La2CN3Cl (Cmmm), neutral La vacancy (6-fold site), 28-atom cell
functional: LDA
total spin magnetic moment of the cell: 1 Bohr magnetons
highest spin moment of any atom: 0.365 Bohr magnetons

MnUBa$_2$O$_6$ (Fm$\bar{3}$m, No. 225), Ta on the U site (Ta$_\text{U}$), 1/4 substitution
functional: PBEsol+SOC
remark: doubtful: the moment doesn't fit the electron count, so bands are partly filled on this k-mesh
total spin magnetic moment of the cell: 18.43 Bohr magnetons
highest spin moment of any atom: 4.158 Bohr magnetons
maximum on-site orbital magnetic moment (absolute value): 0.611 Bohr magnetons

LaSAt (R$\bar{3}$m, No. 166), neutral At vacancy defect (Vac$_\text{At}$), 24 atoms/cell
functional: LDA
remark: doubtful: the moment doesn't fit the electron count, so bands are partly filled on this k-mesh
total spin magnetic moment of the cell: 0.607 Bohr magnetons
highest spin moment of any atom: 0.062 Bohr magnetons

Cu$_2$BaO$_2$ (I4$_1$/amd, No. 141), Zr on the Cu site (Zr$_\text{Cu}$), 1/12 substitution
functional: PBEsol
remark: doubtful
total spin magnetic moment of the cell: 0.407 Bohr magnetons
highest spin moment of any atom: 0.126 Bohr magnetons

ferroelectric lithium tantalate, Se on the Li site (Se$_\text{Li}$), 1/8 substitution
functional: r2SCAN
total spin magnetic moment of the cell: 1 Bohr magnetons
highest spin moment of any atom: 0.407 Bohr magnetons

wadsleyite (magnesium orthosilicate) (Imma, No. 74), Mo on the Mg site (Mo$_\text{Mg}$) (site 2 of 3), 1/16 substitution
functional: r2SCAN
total spin magnetic moment of the cell: 2 Bohr magnetons

AlCr (Fd$\bar{3}$m, No. 227), Fe on the Cr site (Fe$_\text{Cr}$), 1/16 substitution
functional: LDA
remark: doubtful
total spin magnetic moment of the cell: 2 Bohr magnetons
highest spin moment of any atom: 1.426 Bohr magnetons

Sc2Al3N5 (Imm2), C substituting for N (next to 4 Al), 1 in 25
functional: EV93
total spin magnetic moment of the cell: 0.994 Bohr magnetons
highest spin moment of any atom: 0.286 Bohr magnetons

In$_8$P$_3$As$_5$ (P3m1, No. 156), neutral As vacancy defect (Vac$_\text{As}$) (site 2 of 5), 48 atoms/cell
functional: OFR2
remark: doubtful
total spin magnetic moment of the cell: 0.334 Bohr magnetons
highest spin moment of any atom: 0.037 Bohr magnetons

red lead (Pb$_3$O$_4$) (Pbam, No. 55), Ir on the Pb site (Ir$_\text{Pb}$) (site 1 of 2), 1/12 substitution
functional: PBEsol
total spin magnetic moment of the cell: 1 Bohr magnetons
highest spin moment of any atom: 0.459 Bohr magnetons

potassium hexabromoiridate(IV) (K$_2$IrBr$_6$) (C2/m, No. 12), neutral K vacancy defect (Vac$_\text{K}$), 36 atoms/cell
functional: HSE06
remark: doubtful
total spin magnetic moment of the cell: 5 Bohr magnetons

Co2P2O7 (C2/m), Bi substituting for Co, 1 in 6
functional: PBEsol
total spin magnetic moment of the cell: 14 Bohr magnetons
highest spin moment of any atom: 2.467 Bohr magnetons

gamma-GaSe (R3m), Mo substituting for Se (site 2 of 2), 1 in 14
functional: LDA
remark: doubtful: the moment doesn't fit the electron count, so bands are partly filled on this k-mesh
total spin magnetic moment of the cell: 2.38 Bohr magnetons
highest spin moment of any atom: 1.859 Bohr magnetons

CuAlTe2 (I-42d), Ni substituting for Cu, 1 in 8
functional: vdW-DF2
total spin magnetic moment of the cell: 1.003 Bohr magnetons
highest spin moment of any atom: 0.586 Bohr magnetons

NiMg$_7$O$_8$ (P4/mmm, No. 123), neutral O vacancy defect (Vac$_\text{O}$) (site 3 of 4), 32 atoms/cell
functional: r2SCAN+rVV10
total spin magnetic moment of the cell: 4 Bohr magnetons
highest spin moment of any atom: 1.680 Bohr magnetons

InMg$_2$SbN$_4$ (Pmn2$_1$, No. 31), Au on the Mg site (Au$_\text{Mg}$), 1/8 substitution
functional: r2SCAN
total spin magnetic moment of the cell: 1 Bohr magnetons
highest spin moment of any atom: 0.278 Bohr magnetons

TlSn2Br5 (Fmmm), Cd substituting for Tl, 1 in 4
functional: PBEsol
total spin magnetic moment of the cell: 1 Bohr magnetons
highest spin moment of any atom: 0.398 Bohr magnetons

RbBeCl3 (C2/m), Ba substituting for Rb, 1 in 6
functional: PBEsol
remark: doubtful: the moment doesn't fit the electron count, so bands are partly filled on this k-mesh
total spin magnetic moment of the cell: 0.889 Bohr magnetons
highest spin moment of any atom: 0.216 Bohr magnetons

Co$_3$FeSc$_2$ (R$\bar{3}$m, No. 166), Au on the Fe site (Au$_\text{Fe}$), 1/4 substitution
functional: r2SCAN
remark: doubtful
total spin magnetic moment of the cell: 19.12 Bohr magnetons

germanium disulfide (GeS$_2$) (P4$_2$/nmc, No. 137), Ta on the Ge site (Ta$_\text{Ge}$), 1/8 substitution
functional: LDA
remark: doubtful
total spin magnetic moment of the cell: 0.000 Bohr magnetons
highest spin moment of any atom: 0.001 Bohr magnetons

magnesium metagermanate ilmenite, Co on the Mg site (Co$_\text{Mg}$), with 12.5% cobalt
functional: PBEsol+U
total spin magnetic moment of the cell: 3 Bohr magnetons
highest spin moment of any atom: 2.719 Bohr magnetons

Zn$_3$CdO$_4$ (Pmm2, No. 25), Ni on the Zn site (Ni$_\text{Zn}$) (site 2 of 2), 1/12 substitution
functional: ωB97X
total spin magnetic moment of the cell: 2 Bohr magnetons
highest spin moment of any atom: 1.701 Bohr magnetons

tungsten trioxide (WO$_3$) (P$\bar{4}$2$_1$m, No. 113), Au on the W site (Au$_\text{W}$), 1/8 substitution
functional: r2SCAN
remark: doubtful
total spin magnetic moment of the cell: 1 Bohr magnetons

lutetium orthovanadate (LuVO$_4$) (C2/c, No. 15), Y on the vanadium site (Y$_\text{V}$), 1/4 substitution
functional: PBEsol+SOC
total spin magnetic moment of the cell: 1.996 Bohr magnetons
highest spin moment of any atom: 0.479 Bohr magnetons
maximum on-site orbital magnetic moment (absolute value): 0.009 Bohr magnetons

beta-CdUO$_4$, neutral O vacancy defect (Vac$_\text{O}$) (3-fold site), 24 atoms/cell
functional: PBEsol
total spin magnetic moment of the cell: 2 Bohr magnetons

1T-niobium diselenide, vanadium on the Nb site, 1/9 substitution
functional: r2SCAN+D3(BJ)
remark: doubtful
total spin magnetic moment of the cell: 3.387 Bohr magnetons

CuCs$_5$O$_2$Te (P4/mmm, No. 123), neutral Cu vacancy defect (Vac$_\text{Cu}$), 36 atoms/cell
functional: r2SCAN+D3(BJ)
total spin magnetic moment of the cell: 1 Bohr magnetons
highest spin moment of any atom: 0.134 Bohr magnetons

NiK$_2$Br$_5$ (I4mm, No. 107), neutral interstitial K (K$_\text{i}$), 32 atoms/cell
functional: r2SCAN
total spin magnetic moment of the cell: 5 Bohr magnetons
highest spin moment of any atom: 1.526 Bohr magnetons

calcium fluoride (CaF$_2$) (P$\bar{6}$2m, No. 189), neutral Ca vacancy defect (Vac$_\text{Ca}$) (site 2 of 2), 27 atoms/cell
functional: r2SCAN
total spin magnetic moment of the cell: 2 Bohr magnetons
highest spin moment of any atom: 0.323 Bohr magnetons

Cd$_3$Mg$_3$Se$_4$Te$_2$ (P3m1, No. 156), Sb on the Te site (Sb$_\text{Te}$) (next to 4 Cd), 1/8 substitution
functional: PBEsol
remark: doubtful: the moment doesn't fit the electron count, so bands are partly filled on this k-mesh
total spin magnetic moment of the cell: 0.556 Bohr magnetons
highest spin moment of any atom: 0.147 Bohr magnetons

Bi4Ge3O12 (I-43d), Ru substituting for Bi, 1 in 8
functional: MS-PBEl
total spin magnetic moment of the cell: 1 Bohr magnetons
highest spin moment of any atom: 0.845 Bohr magnetons

MoWV$_2$Te$_8$ (P3m1, No. 156), neutral Mo vacancy defect (Va$_\text{Mo}$), 48 atoms/cell
functional: rVV10
remark: doubtful: the cell isn't fully relaxed
total spin magnetic moment of the cell: 7.764 Bohr magnetons
highest spin moment of any atom: 1.041 Bohr magnetons